Ga_1 on Ru(0001) by RPBE (remark: the same calculation in r2SCAN+rVV10 missed its lab check on metal adatoms) => E_b of the adatom relative to the free atom (negative = bound) -3.100 eV
reaction Hf(N(CH3)2)3(NH3)(Cp)* → Hf(N(CH3)2)2(NH3)(Cp)* + N(CH3)2* on Hf/N-terminated HfN(100) by r2SCAN+rVV10//rev-vdW-DF2 (remark: the same calculation in rev-vdW-DF2 missed its lab check) => activation energy (E_a) relative to the adsorbed reactant state 0.64 eV
wurtzite zinc(II) oxide, V_Zn-S_O pair, charge 0, Cs symmetry, local vibrational mode: the 4th highest of 4 found about its light atoms, in a phonon gap by DFT (r2SCAN) (remark: its lab check passed, but had no case like this) => mode frequency (harmonic) 296 cm^-1, vibrational frequency in the harmonic approximation with the defect's sulfur-32 replaced by sulfur-34 292 cm^-1
the reaction IrCl(CO)3* → Ir(CO)3* + Cl* on Al/Ir-terminated IrAl(110) precovered with 15.6 Ir per nm², 1.02 nm² cell by harmonic transition-state theory on optB88-vdW//rev-vdW-DF2 (remark: the same calculation in rev-vdW-DF2 missed its lab check on clean surfaces' barriers; it may split as it lands; may be too fast, as any rise to the separated fragments isn't counted) => log10 k_fwd (s⁻¹) at 200 °C 11.7, log10 k_fwd (s⁻¹) at 300 °C 11.9, log10 k_fwd (s⁻¹) at 400 °C 12.0
amorphous InGaZnO4 of low density (5.53 g/cm³), Zn atom (bonded to 4 O; 2.32 Å from the defect) at two interstitial H from a split H2 (charge 0; as one H on metal and a hydroxyl; the metals nearest to either H are Zn at 1.7 Å, Zn at 1.7 Å, Zn at 2.3 Å, Ga at 2.4 Å and Ga at 2.6 Å) by LAK on r2SCAN geometries (remark: such values missed their lab check; a learned potential made the glass) => electric quadrupole interaction constant C_Q(⁶⁷Zn) -29.1 MHz
Al3Sc (scandium trialuminide) (Pm-3m, No. 221), randomly placed Ge atoms on Al sites, Al-site fraction 4%, overall site fraction 2.9/100, no phonons, direction-averaged by r2SCAN + Kubo-Greenwood on PBEsol geometries (remark: over 15% unsure, as the sampled cells differ; the extrapolation to zero broadening is over 20% unsure) => residual resistivity ρ_0 4.8 micro-ohm cm, ratio of residual resistivity ρ_0 to defect content 1.7 μΩ cm per % of sites
monoclinic zirconium dioxide (P21/c, No. 14), Ti_Zr, charge -1, spin 1/2, about C1 symmetry, nucleus: Zr with 7 O at 2.08 to 2.27 Å, 3.45 Å from the atom with the most spin by DD-PBE0 on HSE06 geometries (remark: hardly checked against measurements for such a metal; the isotropic part is numerically unsure by about 3 MHz; the isotropic part lacks core polarization) => isotropic component of the ⁹¹Zr hyperfine tensor -2.98 MHz
HfZrO4 (HZO) (Pc, No. 7), Ta_Hf-F_O pair, polar orthorhombic phase, Hf and Zr in alternate (001) planes, charge -1, spin 1/2, on the O site with 2 Hf and 2 Zr at a mean 2.19 Å, about C1 symmetry, nucleus: Ta with 6 O at 1.99 to 2.42 Å and 1 Zr at 2.91 Å, part of the defect and with the most spin by PBEsol on HSE06 geometries (remark: transition-metal guests' couplings missed their lab check; this charge is never the stable one; much of the isotropic part may be the PAW potential's error; the PAW potential made test molecules' isotropic parts too large; the orbital term is left out, and may be large; the isotropic part lacks core polarization) => A_iso(¹⁸¹Ta) -55.3 MHz
the aqueous cleavage of the Ge-O bond of Ge(OH)3-OGe(OH)3 (a cluster model of GeO2) by water, 6 further explicit waters, in pure water, associative path by r2SCAN-D4/SMD//B3LYP-D4 (remark: this method missed its lab check; the change with temperature is unreliable) => log10 of the Eyring rate constant per bond (s⁻¹) in pure water at 80 °C 7.9, log10 of the Eyring rate constant per bond (s⁻¹) in pure water at 160 °C 6.5
TiSi (titanium monosilicide) (Pnma, No. 62), dissolved Pt, chemical potentials bounded by the elemental phases or spontaneous vacancy formation, competing compounds not considered by DFT (r2SCAN) (remark: this method missed its lab check) => equilibrium activation energy Q for diffusion via Ti vacancies in the Ti-rich limit, measured from its lowest-energy site 9.39 eV, equilibrium activation energy Q for diffusion via Ti vacancies in the Si-rich limit, measured from its lowest-energy site 4.56 eV
N_i near the a-Al2O3/a-InGa3Zn2O8 interface, 0.7 Å into the amorphous InGa3Zn2O8 from interface 2, bonded to 1 In + 2 O at charge +3, bonded to 1 Ga + 1 O + 2 Zn at charge -1 by HISS (remark: one site in one model; includes a wider rearrangement of the stack; not converged with the cell's size; the same calculation in HSE06 missed its lab check) => U_eff = E(q+1) + E(q−1) − 2E(q) at q = +2 0.47 eV
Sn at the Σ11 (113)[1-10] symmetric tilt grain boundary in fcc Rh, substituting for Rh, 1.19 solute atoms per nm² by DFT (r2SCAN) => nearest-neighbour Sn–Rh spacing (minimum) 2.73 Å, net atomic charge of the Sn solute from Bader analysis 0.86 e, expansion normal to the boundary relative to the clean boundary 0.04 Å
NbAs (niobium arsenide) (I41md, No. 109), free-standing 0.68 nm thick (112) film, 6 atomic planes, asymmetric terminations, Nb-terminated upper surface with an ordered array of 3.2 O adatoms per nm², 300 K, current parallel to [11-1] by RPBE on rescaled r2SCAN geometries (remark: not checked against measurements; functionals differ widely on its moments; another spin state competes; for the clean film: very sensitive to the Fermi level) => ballistic conductance relative to the clean film along the same crystal direction 1.88
the first transition state in the aqueous cleavage of the Al-Sb bond of AlCl2(H2O)-SbH2 (a cluster model of AlSb) by OH⁻, 3 further explicit waters, etchant at 1 mol/L, hydrolysis; at this point: Al-Sb breaks by ωB97M-V/SMD//B3LYP-D4 => Al-Sb WBO (bond to leaving group) 0.28, central Al atomic charge (IAO) 1.14 e, IAO charge on the leaving Sb -0.49 e
amorphous SiO2 between TiN(001) electrodes with 1.7 more O per nm², added O atom (bonded to 1 Si at 1.58 Å and 1 Ti at 1.84 Å with an angle of 134°; 1.8 Å into the amorphous SiO2 from the electrode's outer plane) at interstitial O (1.8 Å into the amorphous SiO2 from the electrode's outer plane) in a stack by DFT (r2SCAN) (remark: one small model of the interface) => topological (Bader) charge of O in the ground state -1.43 e, on-site electron population difference, core-hole state minus ground state, in bands within ~1 eV of E_F -0.01
GeSe in the amorphous state, reaction Ge-Se + HCl → Ge-Cl + H-Se of one molecule with one Ge-Se bond, one typical bond, r = 2.4 Å, θ(Ge–Se–Ge) = 98°, nearest neighbors of attacked Ge: 4 Se, of leaving Se: 2 Ge by PBE0-D3(BJ) on r2SCAN+rVV10 geometries (remark: not checked against measurements; a learned potential made the glass) => pre-reaction complex (PRC) formation energy from the free gas molecule and the empty glass host -0.06 eV
fluorinated (001) surface of monoclinic HfO2 with a bridging F coverage of 7.6 nm⁻², surface Hf atom (bonded to 4 O and 2 F, and to F of the adsorbate; 0.9 Å below the adsorbate-free surface's top heavy atom) beside reacted MoF6 (split into F5Mo (on Hf and O) and F (on Hf)), coverage = 0.95/nm2 by r2SCAN ΔSCF on r2SCAN+rVV10 geometries (remark: its lab check passed, but had no case like this; one of several forms of this termination; the surface is metastable, as it has a lower form; other products may be lower; less sure for a transition metal in a compound) => E_B(Hf 4f7/2) − E_B(substrate Hf 4f7/2) 0.75 eV, initial-state component of the Hf 4f7/2 binding energy shift with respect to the substrate line 0.34 eV, final-state contribution to the Hf 4f7/2 core-level shift relative to the substrate peak 0.41 eV
3-layer stack of α-In2Se3-type In2S3 (fourfold side down) in AbBcA BaAcB AbBcA stacking, stacking listed bottom to top, anions in uppercase by optB86b-vdW (remark: not checked against measurements; rough, as the gap is nearly or fully closed) => atom-averaged electrostatic potential of layer 2 minus that of layer 1 (counting from the bottom) -758.4 mV, atom-averaged electrostatic potential of layer 3 minus that of layer 2 (counting from the bottom) -731.3 mV
As2Se3 in the amorphous state, reaction As-Se + H2 → As-H + H-Se of one molecule with one As-Se bond, at the saddle point for breaking one 2.67 Å bond between the attacked As (bonded to 3 Se) and the leaving Se (bonded to 2 As, bond angle 108°), selected for its low transition state by r2SCAN+rVV10 (remark: a learned potential made the glass) => partial-Hessian imaginary frequency (remaining host atoms fixed) 300 cm^-1, leaving-group distance d(As–Se_lg) at the attacked As 4.00 Å, distance from the molecule-derived attacking H to the attacked As site 1.92 Å, distance d(H–H) between the molecule's attacking atom and the atom being transferred 0.85 Å, distance between the leaving-group selenium and the transferring hydrogen 1.93 Å
gas-phase ligand exchange Mo(allyl)Cp(CO)2 + GeH4 = MoHCp(CO)2 + GeH3CH2CHCH2 by ωB97X-D3(BJ) => entropy change at 298 K and 1 bar from the separated reactants to the singlet activated complex of step 1 of 2 -121.4 J/(mol K), zero-point correction to the barrier measured from the separated reactants for step 1 of 2 on the singlet pathway -0.7 kJ/mol
ZnF2(110) plus one ZnF2 unit, ligand transfer F* + SiCl2(CH3)2 → Cl* + SiFCl(CH3)2, which hands Cl to the added Zn atom (originally bonded to 5 F), A = 1.65 nm² per surface cell by transition-state theory on RPBE//r2SCAN+rVV10 (remark: r2SCAN+rVV10 missed its lab check on barriers) => log10(k/s⁻¹) from the adsorbed state at 150 °C 2.7, log10(k/s⁻¹) from the adsorbed state at 250 °C 4.4, log10(k/s⁻¹) from the adsorbed state at 350 °C 5.5
gaseous SiMeI3, name: triiodo(methyl)silane by G0W0@ωB97X-D3(BJ)//ωB97X-D3(BJ) (remark: not checked against measurements) => ionisation energy of occupied level 9, counted from the highest, degenerate levels grouped 21.2 eV, ionisation energy of occupied level 10, counted from the highest, degenerate levels grouped 22.3 eV, ionisation energy of occupied level 11, counted from the highest, degenerate levels grouped 23.3 eV
gaseous Si(CF3), name: (trifluoromethyl)silicon by G0W0@ωB97X-D3(BJ)//ωB97X-D3(BJ) (remark: not checked against measurements) => ionisation energy of occupied level 13, counted from the highest, degenerate levels grouped 40.3 eV
substitutional Si–Se vacancy complex, with Si at the W site, in freestanding monolayer 2H-WSe2 by rev-vdW-DF2 (remark: a lower bound, as the guest's own compounds aren't counted; not checked against measurements) => E_f (q = 0, W-rich, μ_Si = μ(diamond-structure Si)) 4.11 eV, E_f (q = 0, Se-rich, μ_Si = μ(diamond-structure Si)) 3.37 eV